formula; space group; system; functional; mean atomic volume [Å^3/atom]
Sn2CGe; P3m1; -; PET-OMat-S (machine-learned potential); 23
Ta2AsP; No. 44; -; MACE-MPA-0 (machine-learned potential); 17
Al3SbAs2; P3m1; -4.5% biaxial strain in the (0001) plane; LDA; 23
Y2SnTiO6; R32; -; MACE-MPA-0+D3(BJ) (machine-learned potential); 15